Computed values

crystal & space group & case & functional & length of lattice vector a [angstrom] & lattice parameter b [angstrom] & c-axis lattice parameter [angstrom] & mass per unit volume [g/cc] & mean nearest-neighbor separation [angstrom] & shortest center-to-vertex distance in the Si coordination polyhedron [angstrom] \\
\hline
monoclinic GeSi2O6 & C2, #5 & ε_biax = -1.5% in the (100) plane & PBE & 8.884 & 4.924 & 5.502 & 3.102 & 1.655 & 1.637 \\